DFT results

formula	case	theory	remark	log10 of the forward rate constant in s⁻¹ (200 °C)	log10 of the forward rate constant in s⁻¹ (300 °C)	log10 of the forward rate constant in s⁻¹ (400 °C)	log10 of the backward rate constant in s⁻¹ (300 °C, per site at unit coverages)
reaction Zn(hfac)* → Zn* + hfac* on Ru(0001)	hfac: hexafluoroacetylacetonate	harmonic transition-state theory on RPBE//rev-vdW-DF2	the saddle has no imaginary mode on a rigid slab; an earlier saddle may be higher	12.1	12.3	12.4	10.7